Calculated properties

Hg3Mg2Te5 (R-3m) by PET-OMAD-S (machine-learned potential) → heat of formation -0.32 eV per atom
CdSrPBr (R3m) by PET-OMat-S (machine-learned potential) → heat of formation -1.12 eV per atom
MoMnSe4 (C2/m) by SOGGA (remark: doubtful: it includes the strain energy of another functional's geometry) → heat of formation -0.39 eV per atom
AuAsS (Pca21) by MS-PBEl (remark: doubtful: it includes the strain energy of another functional's geometry) → heat of formation -0.07 eV per atom
Ga8P4As3Sb (P3m1) by PET-OMAD-S (machine-learned potential) → heat of formation -0.30 eV per atom
YGa2Sb (P4/mmm) by SevenNet-l3i5 (machine-learned potential) → heat of formation -0.49 eV per atom
Fe14AlGe (Cmmm) by r2SCAN (remark: doubtful) → heat of formation -0.05 eV per atom
WSnSe4 (Cm) by optB88-vdW (remark: doubtful: it includes the strain energy of another functional's geometry) → heat of formation -0.21 eV per atom
CO2 (P42/mnm), started as P41212 by GAM (remark: doubtful: it includes the strain energy of another functional's geometry) → heat of formation -1.31 eV per atom
HfTaSnSe6 (P3m1) by LDA (remark: doubtful: it includes the strain energy of another functional's geometry) → heat of formation -0.78 eV per atom
Ga4BN2P3 (R3m) by MS-PBEl (remark: doubtful: it includes the strain energy of another functional's geometry) → heat of formation 0.17 eV per atom
HfZrTi2V2Ru2 (P-4m2) by PBEsol (remark: not the ground state) → heat of formation -0.24 eV per atom